First-principles data

Crystal & Symmetry & Functional & Result \\
\hline
tetragonal La$_2$NbO$_5$ & I4/m & r²SCAN & elastic constant (C11) 240 GPa; elastic constant (C12) 87.6 GPa; elastic constant (C13) 77.1 GPa; elastic constant (C33) 199 GPa; elastic constant (C44) 40.6 GPa; elastic constant (C66) 62.9 GPa \\
Yb2Si2O7 & C2/m & r²SCAN & elastic constant (C11) 314 GPa; elastic constant (C12) 94.8 GPa; elastic constant (C13) 115 GPa; elastic constant (C22) 220 GPa; elastic constant (C23) 130 GPa; elastic constant (C33) 214 GPa \\
C15H16O2S & P-1 & r2SCAN+rVV10 & elastic constant (C45) 0.5 GPa; elastic constant (C46) 1.2 GPa; elastic constant (C56) -0.3 GPa \\
monoclinic K$_5$TlBr$_6$ & C2/m & r2SCAN+rVV10 & elastic constant (C11) 29.8 GPa; elastic constant (C12) 10.0 GPa; elastic constant (C13) 15.4 GPa; elastic constant (C22) 29.7 GPa; elastic constant (C23) 15.4 GPa; elastic constant (C33) 24.2 GPa \\